crystal & space group & system & method & remark & result & measured \\
\hline
monoclinic Ge$_{2}$RhSe$_{2}$Te$_{2}$ & C2/m & - & r2SCAN+rVV10 & - & electronic density of states near the Fermi level (within about 0.2 eV) 0.345 states/eV per atom & - \\
tetragonal Mo$_{5}$Pd intermetallic & P4/mmm & - & r²SCAN & - & electronic density of states near the Fermi level (within about 0.2 eV) 1.006 states/eV per atom & - \\
hexagonal CN & P6$_{3}$mc & - & GGA-PBEsol & - & electronic density of states near the Fermi level (within about 0.2 eV) 0.396 states/eV per atom; average electron speed at the Fermi level 5.723 10⁵ m/s; energy relative to the Pnnm phase 1573 meV per atom & - \\
NiAs-type PtSn & P6$_{3}$/mmc & (11$\bar{2}$0) plane strained biaxially by +2.25%, remaining dimensions unchanged & r²SCAN & - & electronic density of states near the Fermi level (within about 0.2 eV) 0.383 states/eV per atom; average electron speed at the Fermi level 9.457 10⁵ m/s; E$_{strain}$ 20.28 meV per atom; direction-averaged in-plane stress σ$_{ip}$ (positive for tension) 6.746 GPa & - \\
YbMn2Ge2 & I4/mmm & -1.6% biaxial strain in the (001) plane & r²SCAN & not the ground state; doubtful: two programs disagree under PBEsol & electronic density of states near the Fermi level (within about 0.2 eV) 0.434 states/eV per atom & - \\
orthorhombic PtSbSe & Pmn2$_{1}$ & - & HSEsol & - & electronic density of states near the Fermi level (within about 0.2 eV) 0.409 states/eV per atom & - \\
rhombohedral YCo$_{2}$NiGa$_{4}$ intermetallic & R$\bar{3}$m & uniaxial strain ∥ [0001]: -1% & HSE & - & electronic density of states near the Fermi level (within about 0.2 eV) 0.371 states/eV per atom; E$_{strain}$ 0.722 meV per atom; uniaxial stress σ (positive in tension) -1.463 GPa & - \\
MnCo4Pd4 & I4/mmm & on the lattice of MnCo4Ni4 & HSE & - & electronic density of states near the Fermi level (within about 0.2 eV) 0.250 states/eV per atom; spin polarization near the Fermi level -13.55 %; largest on-site spin moment 4.161 μ_B & - \\
hexagonal PtNi$_{7}$ intermetallic & P$\bar{6}$m2 & (0001) plane strained biaxially by +2.4%, remaining dimensions unchanged & r2SCAN+rVV10 & - & electronic density of states near the Fermi level (within about 0.2 eV) 1.458 states/eV per atom; spin polarization near the Fermi level -78.79 %; largest on-site spin moment 0.866 μ_B & - \\
orthorhombic MnCo$_{3}$Pd intermetallic & Imm2 & under biaxial strain of -3.6% in the (010) plane & GGA-PBEsol & doubtful & electronic density of states near the Fermi level (within about 0.2 eV) 1.293 states/eV per atom; spin polarization near the Fermi level -24.51 %; largest on-site spin moment 1.430 μ_B; E$_{strain}$ 29.65 meV per atom; direction-averaged in-plane stress σ$_{ip}$ (positive for tension) -12.62 GPa & - \\
monoclinic Ba$_{2}$CaNbS$_{6}$ (barium calcium niobium sulfide) & C2/m & P = 1 GPa & r²SCAN & - & electronic density of states near the Fermi level (within about 0.2 eV) 0.715 states/eV per atom & - \\
Mg6Ni2Ag & P-3m1 & on the lattice of Mg6Ir2Ag & LDA & - & electronic density of states near the Fermi level (within about 0.2 eV) 0.453 states/eV per atom & - \\
orthorhombic Ti$_{4}$MoGeSi$_{2}$ & Imm2 & under biaxial strain of +2.4% in the (001) plane & HISS & - & electronic density of states near the Fermi level (within about 0.2 eV) 0.439 states/eV per atom; E$_{strain}$ 10.02 meV per atom; direction-averaged in-plane stress σ$_{ip}$ (positive for tension) 4.545 GPa & - \\
hexagonal BaRhO$_{3}$ (barium rhodium oxide) & P6$_{3}$/mmc & - & vdW-DF2 & - & electronic density of states near the Fermi level (within about 0.2 eV) 0.706 states/eV per atom & - \\
monoclinic Ba$_{2}$YZrO$_{6}$ (barium yttrium zirconium oxide) & C2/m & P = 5 GPa & r²SCAN & doubtful: the average over energy may be far from the value at the Fermi level itself, and can even change the other way & electronic density of states near the Fermi level (within about 0.2 eV) 1.045 states/eV per atom & - \\
cubic Mg$_{2}$Sc$_{6}$O (magnesium scandium oxide) & Fm$\bar{3}$m & P = 1.5 GPa & r²SCAN & - & electronic density of states near the Fermi level (within about 0.2 eV) 0.918 states/eV per atom & - \\
orthorhombic LaNi$_{2}$AsN & Cmcm & +4.5% shear deformation between [001] and [010] & WC & - & electronic density of states near the Fermi level (within about 0.2 eV) 0.718 states/eV per atom & - \\
tetragonal BeNi$_{2}$Si (beryllium nickel silicide) & P4/mmm & - & GW (G₀W₀@PBEsol) & - & electronic density of states near the Fermi level (within about 0.2 eV) 0.550 states/eV per atom; average electron speed at the Fermi level 5.006 10⁵ m/s & - \\
CaAuO2 & Cmmm & - & LDA & - & electronic density of states near the Fermi level (within about 0.2 eV) 0.050 states/eV per atom & - \\
SnCu2SbBi2 & Cm & on the lattice of SnAu2SbBi2 & GGA-PBEsol & - & electronic density of states near the Fermi level (within about 0.2 eV) 0.382 states/eV per atom & - \\
La3ScPt4 & P4/mmm & on the lattice of Ca3ScPt4 & HSE & doubtful & electronic density of states near the Fermi level (within about 0.2 eV) 0.567 states/eV per atom & - \\
trigonal NiCuAl$_{4}$ intermetallic & P3m1 & - & GGA-PBEsol & - & electronic density of states near the Fermi level (within about 0.2 eV) 0.348 states/eV per atom & - \\
hexagonal VPt$_{3}$ intermetallic & P6$_{3}$/mmc & - & r2SCAN+rVV10 & - & electronic density of states near the Fermi level (within about 0.2 eV) 0.888 states/eV per atom; spin polarization near the Fermi level 50.69 %; largest on-site spin moment 1.168 μ_B; energy relative to the Pm$\bar{3}$m phase 26.36 meV per atom & VPt3 (phase not stated): ordered moment = 1 μB (for V, 1.7 K, atomically ordered) \\
tetragonal MnGaGe (manganese gallium germanide) & P4/nmm & under biaxial strain of +2% in the (001) plane & SOGGA & - & electronic density of states near the Fermi level (within about 0.2 eV) 0.735 states/eV per atom; spin polarization near the Fermi level -55.54 %; largest on-site spin moment 1.746 μ_B & unstrained MnGaGe (Cu2Sb type, P4/nmm): ordered moment = 1.66 μB (for Mn, M(I) site) \\
hexagonal ErV$_{2}$ intermetallic & P6/mmm & - & GGA-PBEsol & doubtful & electronic density of states near the Fermi level (within about 0.2 eV) 2.194 states/eV per atom & - \\
V6CuTeSe & P-6 & on the lattice of Ti6CuTeSe & rMS-RPBEl & - & electronic density of states near the Fermi level (within about 0.2 eV) 0.988 states/eV per atom & - \\
TaMo7 & P4/mmm & -0.8% uniaxial strain along [110] & MS-PBEl & doubtful & electronic density of states near the Fermi level (within about 0.2 eV) 0.495 states/eV per atom & - \\
rhombohedral SbS$_{2}$H & R3m & - & r²SCAN & - & electronic density of states near the Fermi level (within about 0.2 eV) 0.621 states/eV per atom; average electron speed at the Fermi level 4.393 10⁵ m/s & - \\
trigonal Pd3TeSSe4 & P3m1 & - & r²SCAN & - & electronic density of states near the Fermi level (within about 0.2 eV) 0.414 states/eV per atom & - \\
tetragonal Sr$_{2}$Pt$_{4}$AgSb$_{3}$ (strontium platinum silver antimonide) & P$\bar{4}$m2 & uniaxial strain ∥ [001]: -1.5% & WC & doubtful & electronic density of states near the Fermi level (within about 0.2 eV) 0.373 states/eV per atom & - \\
orthorhombic Co$_{3}$NP & Cmcm & - & BLYP & - & electronic density of states near the Fermi level (within about 0.2 eV) 0.310 states/eV per atom & - \\
orthorhombic Ti$_{2}$VPt intermetallic & Ama2 & - & OFR2 & - & electronic density of states near the Fermi level (within about 0.2 eV) 0.854 states/eV per atom & - \\